Relaxed structures from a DFT study of an N vacancy near the interface of SiO2 on GaN(1-100)

They can include metastable forms and reference structures, such as a clean host or a free molecule. Learned potentials proposed many of the starting structures, and made any amorphous part.

A periodic cell (Ga160H8N159O140Si70, charge +3), relaxed in HSE06:
537
Lattice="12.7344 10.3688 0 -12.7344 10.3688 0 -0.7418 0.9081 25.2844" pbc="T T T"
N -1.84 4.698 0.422
N -1.839 15.071 0.42
Ga -1.83 2.724 0.586
N 4.58 4.831 0.628
Ga -1.8 7.939 0.646
Ga 1.395 8.048 0.601
N 10.854 9.888 0.644
N -11.27 10.034 0.601
N 1.463 10.034 0.607
Ga -1.827 13.1 0.591
N 4.575 15.204 0.632
Ga -1.8 18.303 0.643
Ga 1.396 18.412 0.596
Ga 1.408 2.791 0.676
N -5.022 4.607 0.698
N 1.399 4.745 0.665
Ga -4.996 8.019 0.691
Ga 7.738 8.016 0.689
N -1.88 9.889 0.651
Ga 1.405 13.164 0.681
N -5.019 14.979 0.7
N 1.397 15.116 0.669
Ga -8.181 8.054 0.796
Ga 4.553 8.057 0.797
N -8.108 10.008 0.827
N 4.62 10.009 0.83
Ga -8.135 13.244 0.794
Ga 4.592 13.248 0.798
N -5.033 9.986 0.907
N 7.695 9.984 0.904
Ga -5 13.066 0.935
Ga 7.728 13.062 0.929
Ga -0.253 5.428 1.438
Ga -0.213 0.234 1.479
Ga -3.404 5.363 1.518
Ga -0.213 10.612 1.486
Ga -3.394 15.732 1.533
Ga -0.252 15.795 1.459
N -0.221 2.187 1.571
Ga -6.565 5.425 1.642
Ga 6.175 5.425 1.641
Ga 2.98 5.482 1.565
N -3.387 7.309 1.629
N -0.184 7.375 1.594
N -0.222 12.558 1.577
Ga 2.969 15.85 1.585
N -3.391 17.681 1.623
N -0.183 17.747 1.587
N -6.571 7.368 1.686
N 2.919 7.419 1.676
N 6.159 7.367 1.686
Ga -9.744 10.646 1.677
Ga -3.385 10.584 1.714
Ga 9.345 10.576 1.707
Ga 2.987 10.653 1.684
N -3.329 12.526 1.726
N 9.403 12.522 1.72
N -9.75 12.598 1.679
N 2.982 12.602 1.686
N 2.922 17.79 1.672
Ga -6.584 10.636 1.829
Ga 6.146 10.636 1.828
N -6.619 12.574 1.833
N 6.114 12.574 1.833
N -0.226 4.787 3.345
N -0.228 15.161 3.348
Ga -0.222 2.816 3.397
N -3.4 4.769 3.408
N 2.99 4.805 3.42
Ga -0.201 8.019 3.413
N -0.205 9.975 3.38
Ga -0.223 13.2 3.407
N -3.385 15.148 3.417
N 2.972 15.183 3.434
Ga -0.201 18.375 3.413
N -0.206 20.344 3.372
Ga -3.371 2.813 3.504
Ga 2.979 2.845 3.487
Ga -9.789 8.025 3.491
Ga -6.575 8.002 3.513
Ga -3.389 7.98 3.452
Ga 2.95 8.034 3.49
Ga 6.161 8.002 3.512
Ga 9.35 7.97 3.452
N -3.378 9.932 3.527
N 9.347 9.932 3.519
N -9.761 9.985 3.495
N 2.964 9.986 3.503
Ga -3.361 13.197 3.513
Ga 2.967 13.229 3.496
N -6.577 15.172 3.494
N 6.154 15.173 3.495
N -6.58 9.951 3.611
N 6.146 9.951 3.61
Ga -6.579 13.223 3.599
Ga 6.147 13.223 3.598
Ga -1.816 5.426 4.266
Ga 1.383 5.436 4.255
Ga -11.375 10.613 4.346
Ga -1.787 15.791 4.335
Ga 1.352 15.801 4.329
N -1.773 2.184 4.407
N 1.359 2.208 4.376
Ga -4.974 5.427 4.381
Ga 4.561 5.447 4.388
N -8.191 7.392 4.425
N -4.967 7.369 4.423
N -1.773 7.367 4.396
N 1.355 7.378 4.421
N 4.539 7.391 4.426
N 7.763 7.371 4.42
Ga -8.188 10.616 4.448
Ga -4.961 10.603 4.445
Ga -1.769 10.609 4.368
Ga 1.353 10.635 4.359
Ga 4.54 10.624 4.449
Ga 7.767 10.597 4.442
Ga 10.958 10.587 4.355
N -4.956 12.56 4.45
N -1.771 12.559 4.414
N 1.357 12.584 4.383
Ga -4.96 15.794 4.38
Ga 4.545 15.816 4.391
N -1.777 17.742 4.384
N 1.358 17.753 4.409
N -8.194 12.574 4.46
N 4.537 12.576 4.459
N 7.776 12.559 4.45
Ga -1.811 2.811 6.217
Ga 1.384 2.816 6.198
N -4.963 4.792 6.24
N -1.81 4.78 6.194
N 1.39 4.784 6.178
N 4.557 4.802 6.242
Ga -4.986 8.023 6.246
Ga 7.759 8.013 6.247
Ga -1.811 8.053 6.213
Ga 1.405 8.063 6.232
N -11.351 9.974 6.202
N -1.78 9.979 6.227
N 1.367 9.991 6.217
N 10.936 9.963 6.211
Ga -1.79 13.212 6.232
Ga 1.36 13.219 6.213
N -4.972 15.161 6.231
N -1.794 15.168 6.2
N 1.362 15.175 6.193
N 4.561 15.173 6.238
Ga -1.788 18.367 6.218
Ga 1.381 18.377 6.236
Ga -8.185 8.021 6.257
Ga 4.561 8.033 6.252
N -8.183 9.974 6.274
N -4.969 9.97 6.278
N 4.542 9.978 6.275
N 7.755 9.968 6.275
Ga -8.171 13.213 6.264
Ga -4.964 13.208 6.264
Ga 4.551 13.22 6.266
Ga 7.759 13.203 6.262
Ga -0.208 5.569 6.724
N -0.214 2.189 7.131
Ga -3.39 5.45 7.144
Ga 2.974 5.464 7.122
Ga 9.353 10.601 7.149
N 2.949 12.583 7.149
Ga -6.56 15.805 7.141
Ga -3.376 15.793 7.148
Ga -0.216 15.81 7.144
Ga 2.951 15.805 7.132
Ga 6.159 15.805 7.14
Ga -0.206 20.906 7.097
N -6.581 7.385 7.171
N -3.365 7.386 7.162
N -0.197 7.379 7.206
N 2.954 7.401 7.204
N 6.147 7.385 7.17
Ga -9.776 10.605 7.155
Ga -6.579 10.614 7.157
Ga -3.373 10.629 7.153
Ga -0.205 10.624 7.159
Ga 2.952 10.638 7.155
Ga 6.148 10.615 7.156
N -9.784 12.572 7.151
N -6.57 12.572 7.167
N -3.375 12.576 7.186
N -0.214 12.571 7.163
N 6.163 12.573 7.166
N 9.36 12.57 7.188
N -3.372 17.747 7.157
N -0.199 17.775 7.206
N 2.958 17.76 7.2
Ga -0.231 2.302 8.986
N -3.378 4.783 8.998
N 2.956 4.794 8.961
Ga -6.594 8.026 9.003
Ga 6.151 8.028 9.002
Ga -3.387 8.058 8.972
Ga 2.991 8.081 9.036
N -0.205 9.947 8.994
N -9.763 9.972 8.989
N -6.58 9.975 8.985
N -3.374 9.988 8.992
N 2.953 9.999 8.991
N 6.137 9.976 8.984
N 9.334 9.973 8.986
Ga -9.755 13.19 8.964
Ga -6.559 13.208 8.991
Ga -3.385 13.216 9.023
Ga -0.223 13.225 8.983
Ga 2.954 13.218 8.97
Ga 6.154 13.209 8.989
Ga 9.323 13.188 9.017
N -6.552 15.164 8.987
N -3.376 15.166 8.999
N -0.221 15.182 8.991
N 2.948 15.177 8.972
N 6.158 15.164 8.986
Ga -3.374 18.376 8.983
N -0.208 20.405 8.995
Ga -0.173 8.017 9.066
Ga -0.18 18.392 9.057
Ga 2.966 18.386 9.051
N 1.393 2.173 9.882
Ga -5.039 5.416 9.948
Ga 4.625 5.455 9.886
N -4.96 7.363 9.866
N 7.759 7.364 9.866
Ga 10.891 10.538 9.946
Ga -8.168 10.596 9.914
Ga -4.994 10.639 9.88
Ga -1.783 10.628 9.915
Ga 1.376 10.599 9.944
Ga 4.55 10.614 9.914
Ga 7.72 10.627 9.881
N -8.167 12.565 9.872
N -1.796 12.579 9.944
N 1.364 12.557 9.866
N 4.561 12.569 9.87
Ga -4.952 15.78 9.942
Ga 1.366 15.839 9.91
Ga 4.543 15.816 9.878
N -1.824 2.199 9.965
N -8.178 7.397 9.982
N -1.78 7.37 9.974
N 4.545 7.397 9.982
Ga -11.308 10.512 9.975
N -4.99 12.591 9.956
N 7.738 12.591 9.956
Ga -1.801 15.797 9.954
N -1.781 17.763 9.956
Ga 1.725 5.603 10.108
N 1.418 7.442 10.094
N 1.399 17.795 10.08
Ga -2.171 5.548 10.196
Ga 1.375 13.256 11.645
Ga 1.369 2.855 11.667
N 1.336 4.826 11.731
N 4.545 4.813 11.683
Ga 7.772 8.039 11.654
Ga -4.963 8.05 11.656
N -8.2 9.966 11.73
N -5.008 9.989 11.674
N -1.783 9.973 11.732
N 4.527 9.969 11.727
N 7.716 9.986 11.676
Ga -8.178 13.214 11.679
Ga 4.55 13.225 11.673
N 1.359 15.218 11.717
N 4.56 15.18 11.678
Ga -1.802 2.829 11.82
N -4.946 4.786 11.804
Ga -1.767 8.051 11.827
N -11.347 9.93 11.788
N 1.381 9.954 11.769
N 10.94 9.952 11.752
Ga -5.02 13.211 11.821
Ga -1.791 13.235 11.784
Ga 7.701 13.204 11.825
N -4.951 15.152 11.8
N -1.829 15.181 11.804
Ga -1.778 18.362 11.798
N -1.844 4.788 11.863
Ga -8.161 8.028 11.852
Ga 4.58 8.042 11.856
Ga 1.416 18.372 12.042
Ga 1.422 8.066 12.105
N -9.788 12.599 12.522
N 2.948 12.608 12.522
N -0.171 2.147 12.62
N -6.481 7.339 12.607
N 6.244 7.338 12.611
Ga -3.413 10.604 12.601
Ga 9.307 10.578 12.617
N -3.395 12.531 12.644
N -0.164 12.536 12.619
Ga 3.029 5.426 12.737
N -3.41 7.427 12.659
Ga -9.759 10.61 12.739
Ga -6.597 10.552 12.674
Ga -0.203 10.581 12.712
Ga 2.966 10.641 12.728
Ga 6.129 10.553 12.673
N -6.646 12.516 12.727
N 6.088 12.515 12.723
N 9.326 12.516 12.652
Ga -6.578 15.754 12.664
Ga 2.98 15.788 12.659
Ga 6.127 15.756 12.665
N -3.421 17.796 12.655
Ga -0.206 20.906 12.718
Ga -0.22 5.397 12.798
Ga -0.215 15.745 12.761
Ga -3.391 15.814 12.825
Ga -3.455 5.457 12.906
N -0.24 7.335 12.929
N -0.243 17.699 12.918
N 3.096 7.379 13.121
N 3.101 17.744 13.102
H -3.365 12.802 13.627
H 9.351 12.783 13.637
O 2.818 4.426 14.178
O -6.636 9.537 14.184
O 6.088 9.537 14.183
O -3.576 9.788 14.188
O 9.147 9.771 14.204
H -9.831 10.291 14.223
H 2.883 10.267 14.2
Si -9.856 13.208 14.177
Si 2.896 13.242 14.17
O -6.797 14.782 14.174
O 2.893 14.824 14.154
O 6.008 14.775 14.179
Si 0.026 2.751 14.267
O -0.182 4.333 14.253
Si -6.367 7.968 14.259
Si 6.37 7.97 14.263
Si -3.524 8.2 14.273
O -0.219 9.619 14.265
Si 0.038 13.144 14.26
Si -6.987 13.208 14.34
Si 5.76 13.208 14.339
O -0.182 14.721 14.257
Si -3.523 18.547 14.269
O -0.228 19.983 14.282
Si -0.586 18.445 14.536
O -3.263 5.027 14.637
Si -0.588 8.095 14.552
O -3.277 15.415 14.592
O 1.493 2.265 14.777
O -8.472 12.717 14.817
O 1.511 12.676 14.78
O 4.275 12.726 14.814
O -7.525 7.066 14.926
O 5.206 7.079 14.94
Si 3.64 7.505 14.928
O -4.907 7.602 14.885
O 7.821 7.597 14.89
O -2.135 7.77 14.944
Si 3.634 17.85 14.9
O -2.133 18.125 14.938
O -1.114 1.934 15.051
O -1.081 12.299 15.051
O -6.074 12.531 15.441
O 6.674 12.519 15.435
O -9.028 8.915 15.682
O 3.705 8.936 15.703
O 0.157 7.39 15.777
O 2.844 16.817 15.841
O 0.159 17.754 15.772
O 2.849 6.458 15.853
Si -3.38 4.701 16.217
Si -3.381 15.086 16.167
O -4.845 14.513 16.492
O 7.893 14.491 16.531
Si -1.376 2.279 16.613
O -2.344 3.539 16.626
Si -1.376 12.663 16.6
O -2.361 13.908 16.581
Si -5.469 13.084 16.835
Si 7.264 13.055 16.84
O 8.252 11.84 17.137
O -4.494 11.862 17.146
O 0.041 2.683 17.25
O -3.132 5.876 17.282
Si -8.834 9.16 17.297
Si 3.899 9.177 17.32
O 0.022 13.087 17.266
O -3.127 16.244 17.256
Si 0.098 7.591 17.405
O -1.973 11.397 17.392
O 10.767 11.381 17.405
Si 0.095 17.953 17.397
Si 2.786 6.417 17.493
Si 2.785 16.777 17.479
O 0.406 9.165 17.59
O -9.946 10.283 17.641
O 0.396 19.528 17.594
O 2.791 10.302 17.666
O 1.244 6.585 17.941
O 1.247 16.951 17.936
O -9.098 7.699 17.955
O 3.627 7.713 17.969
O -7.45 9.628 18.011
O 5.286 9.633 18.033
O -6.437 13.348 18.077
O 6.287 13.295 18.078
O 3.42 15.456 18.144
O 3.422 5.098 18.157
O -1.258 7.293 18.198
Si -3.379 11.447 18.196
Si 9.356 11.432 18.201
O -1.257 17.65 18.195
Si -11.29 9.981 18.492
Si 1.437 9.996 18.501
Si -2.622 16.907 18.636
Si -2.617 6.55 18.654
Si 0.441 2.495 18.807
O -3.712 10.024 18.794
O 9.014 10.015 18.802
Si 0.429 12.88 18.816
O 1.645 3.469 19.096
O -11.906 11.331 19.077
O 0.803 11.34 19.073
O 1.648 13.833 19.11
O -3.8 17.879 19.148
O -3.795 7.521 19.161
Si 3.103 4.025 19.341
O -3.312 12.601 19.326
O 9.417 12.594 19.325
Si 3.103 14.399 19.341
O -8.582 13.183 19.383
O 4.153 13.188 19.402
Si -6.998 12.939 19.527
Si 5.732 12.924 19.54
Si 5.629 9.848 19.633
Si -7.104 9.86 19.607
O -0.787 2.931 19.736
O 1.838 9.013 19.69
O 1.853 19.365 19.677
Si -4.185 8.915 19.849
O -6.685 11.399 19.832
O -0.786 13.316 19.76
Si 8.55 8.898 19.852
O 6.034 11.387 19.875
O -2.305 15.969 19.938
O -2.289 5.612 19.951
O -5.797 8.995 20.054
O 6.938 8.981 20.069
Si -2.132 2.387 20.419
Si -2.135 12.765 20.429
O -8.422 9.587 20.527
O 4.31 9.556 20.545
O -6.352 13.793 20.747
O 6.398 13.789 20.742
O 3.122 4.677 20.808
Si -9.807 8.788 20.844
Si 2.913 8.773 20.85
O 3.119 15.071 20.798
O 3.303 7.229 20.916
O 3.341 17.623 20.933
O -1.83 11.288 20.97
O 10.904 11.277 20.957
O -4.56 5.322 21.165
O 5.474 5.824 21.229
O -3.315 9.119 21.216
O 9.427 9.101 21.213
O -4.572 15.699 21.163
O 5.485 16.186 21.227
Si -2.963 5.071 21.329
Si -2.974 15.445 21.325
O -2.631 3.492 21.477
Si 3.876 5.884 21.525
O -2.649 13.865 21.485
Si -6.047 15.161 21.543
Si 6.698 15.155 21.541
Si 3.889 16.261 21.526
O -0.681 8.984 21.783
Si -2.02 9.917 21.795
O -0.674 19.353 21.778
Si -2.017 20.278 21.789
O -10.671 9.164 22.145
O 2.057 9.143 22.158
O -2.386 5.748 22.721
O -2.393 16.124 22.713
Si 0.577 9.282 22.794
Si 0.585 19.658 22.787
O 3.488 5.789 23.107
O -12.422 10.872 23.12
O 0.312 10.867 23.126
O 3.495 16.154 23.107
O -6.033 15.055 23.17
O 6.709 15.052 23.169
O -2.207 10.417 23.316
O 10.526 10.42 23.306
O -4.519 11.041 23.835
O 8.212 11.037 23.833
O -7.303 11.065 23.895
O 5.425 11.065 23.894
O -10.104 11.258 23.853
O 2.628 11.258 23.853
O -4.459 6.612 23.967
O -4.461 16.982 23.965
Si -2.855 6.46 24.101
O -7.101 6.823 24.145
O 5.632 6.825 24.145
Si -2.855 16.831 24.1
Si -5.834 5.857 24.247
O 0.545 8.424 24.16
Si -5.832 16.228 24.25
O 0.556 18.799 24.152
Si -2.986 11.402 24.285
Si 9.746 11.399 24.279
Si -11.637 11.656 24.256
Si 1.096 11.656 24.26
O -2.644 2.592 24.368
O 0.789 2.848 24.366
Si 4.043 6.618 24.361
O -2.28 7.909 24.385
O -2.64 12.962 24.375
O 0.787 13.216 24.372
Si 4.041 16.986 24.363
O -2.283 18.283 24.377
O -9.26 8.092 24.525
O 3.467 8.088 24.531
H -5.681 8.728 24.464
H 7.037 8.733 24.46
Si -5.872 11.537 24.544
Si 6.859 11.533 24.54
Si -8.7 11.666 24.497
Si 4.03 11.668 24.5
O -8.654 13.258 24.545
O 4.079 13.259 24.55
O -5.783 13.108 24.663
O 6.95 13.104 24.658
H 0.69 5.986 24.982
H 0.687 16.357 24.987
